Computed values

We ran r²SCAN+rVV10 on Sr3Te4 in C2/m and found that its magnetic moment per atom is 0.00 μB per atom.